{"formula": "Pa3PtCs2O12", "sg": "R-3m", "xc": "r2SCAN", "nearest neighbours (Pt–O) [Å]": 1.91, "nearest neighbours (Pa–O) [Å]": 2.15, "nearest neighbours (Cs–O) [Å]": 3.39}